At the r2SCAN+rVV10 level, a neutral interstitial H atom in rhombohedral InCrO₃ (space group R3̄) (40-atom cell) shows a net spin moment of the cell of 24.93 μB and a largest spin moment on one atom of 3.122 μB.

According to SOGGA11, a neutral Ge vacancy (site 8 of 11) in monoclinic ordered Ge₀.₆₈₇₅Si₀.₃₁₂₅ (space group Cm) (48-atom cell) (remark: doubtful) has a net spin moment of the cell of 0.010 μB and a largest spin moment on one atom of 0.001 μB.

According to LDA, a neutral Ir interstitial in Na2IrF6 (space group P-31m) (27-atom cell) has a net spin moment of the cell of 0.000 μB and a largest spin moment on one atom of 0.000 μB.

According to r2SCAN, a neutral Co vacancy (site 2 of 3) in tetragonal Co₆AlGe (space group P4/mmm) (32-atom cell) (remark: doubtful) has a net spin moment of the cell of 32.99 μB.

According to SCAN, Br replacing C in cubic Sc₄C₃ (space group I4̄3d) (1 in 12) (remark: doubtful: a missing or small moment may come from starting with too little spin, or none) has a net spin moment of the cell of 0.000 μB and a largest spin moment on one atom of 0.000 μB.

According to MGGAC, As replacing O in delafossite copper indium oxide (1 in 14) has a net spin moment of the cell of 1.002 μB and a largest spin moment on one atom of 0.123 μB.

According to PBEsol, P replacing O in beta-beryllium oxide (1 in 16) has a net spin moment of the cell of 1 μB and a largest spin moment on one atom of 0.292 μB.

At the PBEsol level, Ag replacing Cd (site 2 of 2) in monoclinic ordered Mg₀.₅Cd₀.₅Se (space group Cm) (1 in 8) (remark: doubtful: it relaxed to a cell whose proportions differ from the given one's by over 8%) shows a net spin moment of the cell of 0.591 μB and a largest spin moment on one atom of 0.088 μB.

According to PBEsol, Cl replacing O in monoclinic Ba₆Ge₂O (space group P2₁/c) (1 in 4) (remark: doubtful: the moment doesn't fit the electron count, so bands are partly filled on this k-mesh) has a net spin moment of the cell of 0.744 μB and a largest spin moment on one atom of 0.015 μB.

According to PBEsol, a neutral Zn vacancy (site 2 of 2) in Rb2Zn3O4 (space group C2/c) (36-atom cell) has a net spin moment of the cell of 1.924 μB and a largest spin moment on one atom of 0.260 μB.

At the mTASK level, Ga replacing Zn in rhombohedral zinc hexafluorotitanate (ZnTiF₆) (space group R3̄) (1 in 4) shows a net spin moment of the cell of 1 μB and a largest spin moment on one atom of 0.324 μB.

According to MGGAC, Nb substituting for Mg in MgO (space group Fm-3m) (12.5% Nb) has a net spin moment of the cell of 2.999 μB and a largest spin moment on one atom of 2.127 μB.

According to PBEsol, a neutral Ni vacancy (site 1 of 2) in hexagonal FePdNi₆ (space group P6̄m2) (24-atom cell) (remark: doubtful) has a net spin moment of the cell of 20.42 μB.

According to PBEsol, Fe replacing Pt in tetragonal SnPtO₄ (space group I4₁md) (12.5% Fe) (remark: doubtful: the cell isn't fully relaxed) has a net spin moment of the cell of 3.825 μB and a largest spin moment on one atom of 3.002 μB.

According to PBEsol, Cl substituting for O (site 1 of 2) in Sr3IrO6 (space group R-3) (1 in 24) (remark: not the ground state) has a net spin moment of the cell of 11 μB and a largest spin moment on one atom of 1.269 μB.

At the r2SCAN+D3(BJ) level, Cl substituting for O (next to 5 Li and 1 Ru) in Li3RuO4 (space group P2/c) (1 in 16) shows a net spin moment of the cell of 1 μB and a largest spin moment on one atom of 1.652 μB.

According to HSE06, C replacing N (site 1 of 4) in tetragonal In₄Ga₃N₇ (space group I4̄m2) (7.14% C) (remark: doubtful) has a net spin moment of the cell of 0.333 μB and a largest spin moment on one atom of 0.074 μB.

According to TASK, In replacing Si in wurtzite-derived beryllium silicon nitride (1 in 8) has a net spin moment of the cell of 1 μB and a largest spin moment on one atom of 0.221 μB.

At the LDA level, a neutral Ge vacancy in rhombohedral MgY₂GeO₆ (space group R3̄) (40-atom cell) shows a net spin moment of the cell of 4 μB and a largest spin moment on one atom of 0.402 μB.

According to GAM, vanadium replacing Cu in stannite-type copper cadmium tin selenide (1 in 8) (remark: doubtful: the moment doesn't fit the electron count, so bands are partly filled on this k-mesh) has a net spin moment of the cell of 3.484 μB and a largest spin moment on one atom of 2.675 μB.

At the LDA level, Pd replacing In in CuAu-type copper indium sulfide (1 in 8) (remark: doubtful: the moment doesn't fit the electron count, so bands are partly filled on this k-mesh) shows a net spin moment of the cell of 1.238 μB and a largest spin moment on one atom of 0.379 μB.

At the PBEsol level, Si replacing N (site 4 of 5) in orthorhombic ordered Sc₀.₇₅Ga₀.₂₅N (space group Pmmm) (12.5% Si) (remark: doubtful) shows a net spin moment of the cell of 0.080 μB and a largest spin moment on one atom of 0.025 μB.

According to r2SCAN, a neutral Pt antisite on the Ni site (site 1 of 2) in hexagonal PtNi₆Ge (space group P6̄m2) (24-atom cell) (remark: doubtful) has a net spin moment of the cell of 8.314 μB.

According to LDA, a neutral Al interstitial in Ga2Al3BAs6 (space group Cm) (72-atom cell) has a net spin moment of the cell of 1 μB and a largest spin moment on one atom of 0.370 μB.